Simulation summary

Compound & Symmetry & Case & Functional & Remark & Result \\
\hline
Zr3S2Te2Se2 & P1 & - & rev-vdW-DF2 & - & cell volume per atom 26.5 A^3/atom \\
MnRuNiAl & F-43m & - & r²SCAN & - & cell volume per atom 12.7 A^3/atom \\
ScAlN2 & Pm & neutral Al vacancy (site 3 of 4), 32-atom cell & r²SCAN & doubtful: the cell, or its vacuum, may be too small for this result & net spin magnetic moment per cell 1 Bohr magnetons; largest local magnetic moment (spin contribution) 0.253 Bohr magnetons \\
Y8NSe3S3 & R-3m & - & HISS & - & near-Fermi-level density of states (DOS, window half-width ≈ 0.4 eV) 0.281 states/eV per atom \\
Ti8Ta6Al & R-3 & - & PET-MAD-S 1.6 (machine-learned potential) & without LO-TO splitting & maximum zone-center phonon frequency (no LO-TO splitting) 307 cm⁻¹ \\
Y6In2N(111) & Fm-3m & 11.1 Å thick & r²SCAN & - & work function Φ 3.57 eV \\
1T-TiS2 & P-3m1 & Si substituting for S, 1 in 18 & HSE06 & doubtful: it includes the strain energy of another functional's geometry & substitution energy E_sub 4.33 eV \\
In5PAs3Sb & C2 & - & HSE06 & - & calculated widest gap in the density of states around E_F 0.315 eV; calculated gap between the highest occupied and lowest unoccupied levels 0.315 eV \\